Calculated properties

r²SCAN gives LiMg2CoFeS5 [#156] a density ρ of 3.03 g/cm3, a formation energy ΔEcp relative to the most competing phases of 116 meV/atom, a cohesive energy (E_coh) of 3.96 eV per atom and a Fermi-level density of states of 0.31 per eV per atom.
r²SCAN+rVV10 predicts that GeSi2Se6 [#15] has a density ρ of 4.09 g/cm3, a formation energy ΔEcp relative to the most competing phases of 6 meV/atom and a cohesive energy (E_coh) of 3.75 eV per atom.
r²SCAN predicts that LaTa2NbN6 [#119] has a density ρ of 7.96 g/cm3, a formation energy ΔEcp relative to the most competing phases of 142 meV/atom and a cohesive energy (E_coh) of 6.71 eV per atom.
r²SCAN predicts that YIn3O3 [P6/mmm] has a density ρ of 5.20 g/cm3, a formation energy ΔEcp relative to the most competing phases of 186 meV/atom, a cohesive energy (E_coh) of 4.69 eV per atom and a Fermi-level density of states of 0.14 per eV per atom.
r²SCAN predicts that Li2Zn3P2H2 [Pmm2] has a density ρ of 2.73 g/cm3, a formation energy ΔEcp relative to the most competing phases of 57 meV/atom, a cohesive energy (E_coh) of 2.49 eV per atom and a Fermi-level density of states of 0.07 per eV per atom.
r²SCAN+rVV10 predicts that CsPbH3 [#221] has a density ρ of 5.85 g/cm3, a formation energy ΔEcp relative to the most competing phases of 171 meV/atom, a cohesive energy (E_coh) of 2.17 eV per atom and a Fermi-level density of states of 0.01 per eV per atom.
r²SCAN+rVV10 predicts that scandium(III) selenite [#176] has a density ρ of 3.68 g/cm3, a formation energy ΔEcp relative to the most competing phases of -16 meV/atom and a cohesive energy (E_coh) of 4.99 eV per atom.
r²SCAN+rVV10 gives indium(II) sulfide [#12] a density ρ of 4.58 g/cm3 and a cohesive energy (E_coh) of 3.49 eV per atom. Experimentally, InS (Pnnm) has a density of 5.18 g/cm³.
r²SCAN+U gives Lu2CuFeO5 [#157] a density ρ of 7.71 g/cm3 and a formation energy ΔEcp relative to the most competing phases of 19 meV/atom.
r²SCAN+U+rVV10 predicts that CrVF7 [#74] has a density ρ of 3.31 g/cm3 and a formation energy ΔEcp relative to the most competing phases of 16 meV/atom.
r²SCAN gives aluminium oxide [#9] a density ρ of 2.69 g/cm3, a formation energy ΔEcp relative to the most competing phases of 151 meV/atom and a cohesive energy (E_coh) of 6.30 eV per atom. Experimentally, Al2O3 (phase not stated) has a density of 3.97 g/cm³ (298 K, fibers) and a cohesive energy of 6.386 eV per atom (heats of formation).
r²SCAN+rVV10 predicts that Ni3GaP3 [Imm2] has a density ρ of 5.35 g/cm3, a formation energy ΔEcp relative to the most competing phases of 57 meV/atom, a cohesive energy (E_coh) of 4.52 eV per atom and a Fermi-level density of states of 0.47 per eV per atom.
r²SCAN+U predicts that TiRuO4 [#113] has a density ρ of 5.59 g/cm3.
r²SCAN+rVV10 predicts that WBi [#10] has a density ρ of 13.16 g/cm3, a formation energy ΔEcp relative to the most competing phases of 63 meV/atom, a cohesive energy (E_coh) of 5.41 eV per atom and a Fermi-level density of states of 0.29 per eV per atom.
r²SCAN predicts that Co3ZnGa3 [#25] has a density ρ of 8.34 g/cm3, a formation energy ΔEcp relative to the most competing phases of 14 meV/atom, a cohesive energy (E_coh) of 3.61 eV per atom and a Fermi-level density of states of 0.36 per eV per atom.
r²SCAN+U gives SrBiCoSbO6 [#4] a density ρ of 7.36 g/cm3 and a formation energy ΔEcp relative to the most competing phases of 23 meV/atom.
r²SCAN gives Pt2Au2ZrO5 [#6] a density ρ of 12.12 g/cm3, a formation energy ΔEcp relative to the most competing phases of 74 meV/atom and a Fermi-level density of states of 0.12 per eV per atom.
r²SCAN predicts that CrNiC [Pbcm] has a density ρ of 7.22 g/cm3, a formation energy ΔEcp relative to the most competing phases of 108 meV/atom, a cohesive energy (E_coh) of 5.15 eV per atom and a Fermi-level density of states of 0.61 per eV per atom.
r²SCAN gives Li2AgSiO4 [P42/m] a density ρ of 4.06 g/cm3, a formation energy ΔEcp relative to the most competing phases of 66 meV/atom and a cohesive energy (E_coh) of 4.78 eV per atom.
r²SCAN+rVV10 predicts that ZrTaV2Se6 [P63] has a density ρ of 6.75 g/cm3, a formation energy ΔEcp relative to the most competing phases of 37 meV/atom, a cohesive energy (E_coh) of 5.20 eV per atom and a Fermi-level density of states of 0.23 per eV per atom.
r²SCAN+rVV10 gives AgZn2InSe4 [#164] a density ρ of 6.18 g/cm3, a formation energy ΔEcp relative to the most competing phases of 37 meV/atom and a cohesive energy (E_coh) of 3.13 eV per atom.
r²SCAN predicts that Ta3Fe2Si [#12] has a density ρ of 13.07 g/cm3, a formation energy ΔEcp relative to the most competing phases of 16 meV/atom, a cohesive energy (E_coh) of 6.66 eV per atom and a Fermi-level density of states of 0.54 per eV per atom.
r²SCAN gives Ta3N4 [#62] a density ρ of 13.49 g/cm3, a formation energy ΔEcp relative to the most competing phases of 159 meV/atom, a cohesive energy (E_coh) of 7.30 eV per atom and a Fermi-level density of states of 0.36 per eV per atom.
r²SCAN+rVV10 predicts that suredaite (PbSnS3) has a density ρ of 5.96 g/cm3, a formation energy ΔEcp relative to the most competing phases of -17 meV/atom and a cohesive energy (E_coh) of 3.76 eV per atom. When PbSnS3 (Pnma) is measured, the density is 6.01 g/cm³ (orthorhombic, calculated from X-ray cell).
r²SCAN gives LiHgPb2 [#123] a density ρ of 10.40 g/cm3, a cohesive energy (E_coh) of 2.09 eV per atom and a Fermi-level density of states of 0.349 per eV per atom.
r²SCAN gives magnesium molybdate [#63] (no spin) a density ρ of 3.90 g/cm3 and a cohesive energy (E_coh) of 5.60 eV per atom.
r²SCAN+rVV10 gives BiICl2 [#63] a density ρ of 5.78 g/cm3, a formation energy ΔEcp relative to the most competing phases of 28 meV/atom and a cohesive energy (E_coh) of 2.62 eV per atom.
r²SCAN predicts that CrNiSi2 [#123] has a density ρ of 6.06 g/cm3, a formation energy ΔEcp relative to the most competing phases of 168 meV/atom, a cohesive energy (E_coh) of 4.58 eV per atom and a Fermi-level density of states of 0.32 per eV per atom.
r²SCAN gives Sr4O3 [#129] a density ρ of 4.16 g/cm3, a formation energy ΔEcp relative to the most competing phases of 46 meV/atom, a cohesive energy (E_coh) of 4.75 eV per atom and a Fermi-level density of states of 0.10 per eV per atom.
r²SCAN+rVV10 gives CoIr2S5 [#15] a density ρ of 7.82 g/cm3, a formation energy ΔEcp relative to the most competing phases of 104 meV/atom, a cohesive energy (E_coh) of 4.88 eV per atom and a Fermi-level density of states of 0.19 per eV per atom.
r²SCAN gives ZnAlGeN3 [#4] a density ρ of 5.20 g/cm3, a formation energy ΔEcp relative to the most competing phases of 10 meV/atom and a cohesive energy (E_coh) of 4.64 eV per atom.
r²SCAN predicts that BaW2O7 [C2/c] has a density ρ of 7.07 g/cm3, a formation energy ΔEcp relative to the most competing phases of 12 meV/atom and a cohesive energy (E_coh) of 6.42 eV per atom.